Simulation summary

sphalerite-structure Al0.67Sc0.33N:(Mg,Ti) with 8.33 at.% Mg and 8.33 at.% Ti relative to all cations, stress-free, one quasi-random Al24Sc16Ti4Mg4N48 cell by LDA (remark: not checked against measurements) -> lattice constant a 4.538 Å
Al(CH3)Cp adsorbed on Al/Ir-terminated IrAl(110) by rev-vdW-DF2 -> shortest bond from adsorbate Al to surface Ir 2.54 Å, shortest bond from adsorbate Al to surface Al 2.57 Å, shortest bond from adsorbate C to surface Ir 2.22 Å, shortest bond from adsorbate C to surface Al 2.27 Å, longest Al-C bond length within the adsorbate 2.23 Å, longest C-C bond length within the adsorbate 1.52 Å
ring-opening step cyclo[C(CH2CH3)(O)CHCHCHCH]* -> CH3CH2C(O)CHCHCHCH* on the Ni(111) surface by rev-vdW-DF2 (remark: not checked against measurements) -> reaction energy (each species adsorbed separately) -0.26 eV
atomic Cl adsorbed on bare anatase TiO2(101), coverage 0.86 per nm² by ωB97M-V//r²SCAN+rVV10 (remark: not checked against measurements) -> adsorption energy (negative if bound) -0.35 eV, adsorption energy (against half a free Cl2 molecule) 0.90 eV
amorphous phase of In-Ga-Zn-O with 2:1:1 cation stoichiometry, Ga atom (bonded to 4 O; 3.46 Å from the defect) at interstitial H (charge -1; as H on metal; nearest metals Zn at 1.5 Å, Ga at 2.1 Å, In at 2.6 Å, In at 3.2 Å and Ga at 3.5 Å) by r²SCAN (remark: such values missed their lab check; a learned potential made the glass; usually not the lowest form at this charge) -> quadrupole coupling C_Q of ⁷¹Ga 34.5 MHz, field-gradient asymmetry η 0.05
isolated neutral Ca–Ca diatomic system, lowest electronic state found, relative to the separate atoms by scalar-relativistic PBE0 (remark: not checked against measurements) -> interaction energy (1.8 Å apart) 6.908 eV, interaction energy (2 Å apart) 4.181 eV, interaction energy (2.2 Å apart) 2.809 eV, interaction energy (2.4 Å apart) 2.028 eV, interaction energy (2.6 Å apart) 1.535 eV, interaction energy (2.8 Å apart) 0.983 eV
ZrO2:Nd (Pca2₁, 6.25% cation-site substitution, 1.56% of O sites vacant for charge balance), (001) film at +2% biaxial strain, one quasi-random Zr30Nd2O63 cell by HSE06 on r²SCAN+rVV10 geometries (remark: not checked against measurements; 4f levels left out) -> calculated band gap (counting any defect levels) 4.79 eV
N in place of one Mo atom 2.4 Å below the Si-terminated hexagonal MoSi2(10-11) surface, N relaxes off the site by rev-vdW-DF2 (remark: metastable, as the impurity lies lower away from the site) -> height of N above the clean surface's top atoms -0.32 Å, displacement of N from the lattice site 2.30 Å, distance from N to the nearest Si 1.78 Å, Bader charge of N -2.08 e, largest displacement of a host atom 1.03 Å
C11b Zr2Pd, r2SCAN structure by r²SCAN + Boltzmann transport with a constant relaxation time (remark: this method missed its lab check on Hall coefficients for a constant mean free path) -> ordinary weak-field Hall coefficient at 295 K (negative if electron-like) (field along a) 1.92 ×10⁻¹⁰ m³/C, ordinary weak-field Hall coefficient at 295 K (negative if electron-like) (field along c) -2.28 ×10⁻¹⁰ m³/C, ordinary weak-field Hall coefficient at 295 K (negative if electron-like) (averaged over directions) 0.519 ×10⁻¹⁰ m³/C
model of the native oxide film on cobalt, wurtzite CoO(0001) with bridging OH at a surface density of 5.7 nm⁻², reaction [C2H3O2]* + HfCl4 → Cl* + [C2H3O2]HfCl3* at a full inhibitor layer of acetic acid (bound by AcOH + OH* → C2H3O2* + H2O; 5.7 per nm²), 1.40 nm² cell, gas at 10 Pa by transition-state theory on optB88-vdW//r²SCAN+rVV10 (remark: not checked against measurements; a higher saddle may lie on the way; an unconfirmed saddle; in the adsorbed product the ligand only bridges to the surface; the product can fall back, so it assumes a further step that takes 1 s; this method nearly closes the oxide's gap; with estimated vibrations) -> log10 of the net rate per site in s⁻¹, ignoring competing reactions (150 °C) 0.8, log10 of the net rate per site in s⁻¹, ignoring competing reactions (250 °C) 0.2, log10 of the net rate per site in s⁻¹, ignoring competing reactions (350 °C) -1.6
gas-phase DEA reaction CrO2F + e⁻ → CrO2⁻ + F by PBE0-D3(BJ)//ωB97X-D3(BJ) (remark: not checked against measurements; the double hybrid and the other functionals disagree) -> thermochemical threshold energy at 0 K 2.23 eV
As dangling bond with three Ga back bonds close to the interface of HfO2 on (110) GaAs, 1.2 Å into the GaAs from interface 2, the lower (110) face of GaAs against HfO2, total charge +1, reaction: As-H + H in a bond of the channel → bare As + H2 by HSE06 (remark: one path at one site in one model; the bonds that change differ from those named; the end was held apart, and is no minimum; the H2 is bound to the site; the products have a lower arrangement; a lower spin state wasn't relaxed; not checked against measurements) -> reaction energy (final less initial state) 1.98 eV
amorphous In-Ga-Zn oxide (In:Ga:Zn = 1:1:2), Zn atom (neighbours O at 1.89, 1.92 and 1.94 Å; H at 1.75 Å; nearest metal Ga at 2.92 Å; 1.75 Å from the defect) at an O vacancy holding one H (charge +1; as H on metal; the missing O was bonded to 2 In and 2 Zn; nearest metals Zn at 1.9 Å, In at 2.1 Å, In at 2.5 Å, Zn at 3.0 Å and Ga at 3.4 Å) by HSE06 ΔSCF on r²SCAN geometries (remark: not checked against measurements; a learned potential made the glass; without the cell's charged background, about 0.2 eV higher per unit of positive charge) -> core-level Zn 2p binding-energy shift (relative to its element's mean in the defect-free film) -0.30 eV
AlH2(N,N'-dimethylacetamidinate) adsorbed on Rh(111), Me-amd: N,N'-dimethylacetamidinate by optB88-vdW//rev-vdW-DF2 (remark: the same calculation in rev-vdW-DF2 missed its lab check; a bond is so stretched that an adsorbate may be little more than its pieces; some starts fell apart, so it may be short-lived) -> adsorption energy (negative if bound) -3.56 eV, formation energy (against Al(s), CH4(g), NH3(g) and H2(g)) 0.27 eV
cubic Y2O3, Si_Y-V_O pair, in its lowest form at each charge by HSE06 (remark: not checked against measurements) -> change in formation energy at a hydrostatic volume change of -1.5% (charge +1, Fermi level at the valence band top) -132 meV, change in formation energy at a hydrostatic volume change of +1.5% (charge +1, Fermi level at the valence band top) 112 meV, change in formation energy at -2% biaxial strain in the (001) plane in the most favourable orientation (charge +1, Fermi level at the valence band top) -245 meV, change in formation energy at +2% biaxial strain in the (001) plane in the most favourable orientation (charge +1, Fermi level at the valence band top) 80 meV, change in formation energy at -1% strain under uniaxial stress along [110] in the most favourable orientation (charge +1, Fermi level at the valence band top) -62 meV, change in formation energy at +1% strain under uniaxial stress along [110] in the most favourable orientation (charge +1, Fermi level at the valence band top) 6 meV
isolated Al2O3(001) slab of 6 cation layers built from the θ phase (C2/m), indexed on a 11.8 × 2.9 × 5.6 Å cell, 2×1 cell, with 2 × (O replaced by 2 F) on each face per 34 Å² cell by r²SCAN+rVV10 (remark: not checked against measurements) -> mean cation Bader charge in cation layer 1 (counted from the surface, mean of both faces) 2.52 e, mean cation Bader charge in cation layer 2 (counted from the surface, mean of both faces) 2.50 e, mean cation Bader charge in cation layer 3 (counted from the surface, mean of both faces) 2.50 e
SiO2 in non-crystalline form, one N2 molecule by r²SCAN on r²SCAN+rVV10 geometries (remark: not checked against measurements; a learned potential made the glass) -> barrier to permeation (highest point of the easiest path through the glass, relative to the free gas, median over 5 cells) 1.07 eV, barrier to diffusion (highest point of the easiest path through the glass, relative to the lowest site, median over 5 cells) 1.12 eV
H-covered Si(100)-p(2×1) with all dimers doubly occupied (one H per dimer Si), Hf atom (in C9H17HfN2; bonded to 2 N and 5 C, and to Si of the surface) of the adsorbed product of the step Si-H* + HfCp(NMe2)3 → Si-Hf(C5H5)(NMe2)2* + HNMe2, coverage 0.85 per nm² by r²SCAN on r²SCAN+rVV10 geometries (remark: the product may have lower forms) -> Bader charge of Hf (ground state) 2.11 e, Bader charge of Hf (with the core hole, counting its charge) 1.91 e, adsorbate's gain of Bader electrons with the core hole (which overstates the charge transfer) 0.45
the aqueous cleavage of the Ge-H bond of GeH(GeH3)2-H (a cluster model of germanium) by OH⁻, 2 further explicit waters, etchant at 1 mol/L, associative path by ωB97M-V/SMD//B3LYP-D4 (remark: this method missed its lab check) -> electronic energy of the reactant complex relative to the separated reactants -21.1 kJ/mol, electronic energy of the first transition state relative to the separated reactants (Ge-O forms) 34.1 kJ/mol, electronic energy of the first intermediate relative to the separated reactants (adduct) 33.0 kJ/mol, electronic energy of the second intermediate relative to the separated reactants (with the bond broken and a new group on the center) 54.4 kJ/mol, electronic energy of the third transition state relative to the separated reactants (H transfer) 64.4 kJ/mol, electronic energy of the product complex relative to the separated reactants -6.6 kJ/mol
the gas-phase dissociative ionization e⁻ + Co(SiCl3)(CO)2 → Co(SiCl3)(CO)⁺ (rearranged) + CO + 2 e⁻ by r²SCAN-D4//ωB97X-D3(BJ) (remark: not checked against measurements; a ground state's spin is unsure) -> thermochemical threshold energy at 0 K 8.67 eV
gas-phase dissociation ReO(OMe)⁺ → ReO + OCH3⁺ (rearranged) by ωB97M-V//ωB97X-D3(BJ) (remark: not checked against measurements; a ground state's spin is unsure; lacks the spin-orbit correction) -> dissociation energy at 0 K 3.67 eV
aqueous equilibrium [FeCl4]⁻ + Cl⁻ + H2O ⇌ [FeCl5(H2O)]²⁻ by ωB97M-V/C-PCM//B3LYP-D4 with no outer waters (remark: the same calculation in ωB97M-V/SMD missed its lab check) -> log10 of the binding constant at 25 °C -3.5
zinc-blende Si0.5Ge0.5 (F-43m), V_Si center, an ordered alloy, charge +1, spin 1/2, about C3v symmetry, nucleus: Si with 4 Ge at 2.40 to 2.41 Å, 2.41 Å from the atom with the most spin, mean of 3 alike by HSE06 (remark: sensitive to the k-mesh; the isotropic part lacks core polarization) -> principal ²⁹Si hyperfine value (smallest in size) -3.81 MHz, principal ²⁹Si hyperfine value (middle in size) -5.91 MHz, principal ²⁹Si hyperfine value (largest in size) -17.8 MHz
monoclinic (P21/c) ZrO2 with Er on 6.25% of the cation sites and compensating vacancies on 1.56% of the O sites, stress-free, one quasi-random Zr30Er2O63 cell by PBEsol (remark: not checked against measurements) -> shortest edge of the pseudocubic cell 5.160 Å, middle edge of the pseudocubic cell 5.213 Å, longest edge of the pseudocubic cell 5.318 Å
parallel bilayer of Bi2Se3 on InSe in AbbA CaBcA stacking, sites lettered from the bottom, anions in capitals, strained to a common lattice by rev-vdW-DF2 (remark: not checked against measurements; sensitive to the choice of valence shells) -> energy relative to AbbA BcAbC stacking -4.09 meV per unit cell, interlayer spacing between the facing atomic planes 2.881 Å
wurtzite Al0.67Sc0.33N alloyed with Y at 16.7% of the cation sites, (0001) film at +3% biaxial strain, one quasi-random Al24Sc16Y8N48 cell, single domain by r²SCAN (remark: the same calculation in r2SCAN+rVV10 missed its lab check) -> piezoelectric constant d33,f of a clamped film (along its normal) 27.35 pm/V
EtOH adsorbed on β-Si3N4(0001) with 6.0 F and 6.0 NH per nm², coverage 0.67 per nm², intact by r²SCAN+rVV10 (remark: not checked against measurements) -> adsorption energy (negative if bound) -0.58 eV
(0001) surface of 4H-SiC with every top-layer Si atom terminated by a single OH, Cl atom (in ClMoO2; bonded to Mo) of the adsorbed product of the step O-H* + MoO2Cl2 → O-MoO2Cl* + HCl, coverage 1.02 per nm² by HSE06 ΔSCF on r²SCAN+rVV10 geometries (remark: not checked against measurements; an idealized termination; the product may have lower forms) -> core-level Cl 2p3/2 binding-energy shift (relative to Cl bonded to Mo in gaseous MoO2Cl2) -3.20 eV
the reaction CH3CH(CH3)NC(CH3)NC(CH2)CH3* + O* → CH3CH(CH3)NC(CH3)NC(CH2)CH2* + OH* on Cu(111) by rev-vdW-DF2 (remark: not checked against measurements) -> reaction energy (each species adsorbed separately) -0.24 eV
single Ca interstitial in amorphous sp² BN, charge 0, mean over cells' lowest sites by r²SCAN (remark: this method missed its lab check; the glass is a bond-switching model; the guest binds to a flaw of the glass in some cells) -> distance from Ca to its nearest atom 2.34 Å
aqueous GeF3-OSiH3, before any attack on the bond shown by the dash by ωB97M-V/SMD//B3LYP-D4 -> Ge-O Wiberg bond order (bond to the leaving group) 0.84, intrinsic atomic orbital charge on the central Ge 2.02 e, intrinsic atomic orbital charge on the leaving O -0.96 e, HOMO energy -11.605 eV, LUMO energy (may be a diffuse state) 0.129 eV
the gas-phase ligand exchange BCl3 + Al(C2H5)3 → BCl2CH2CH3 + Al(C2H5)2Cl by ωB97X-D3(BJ) -> activation entropy at 298 K and 1 bar (from separated reactants, singlet path) -187.3 J/(mol K), zero-point contribution to the activation enthalpy (from separated reactants, singlet path) 6.1 kJ/mol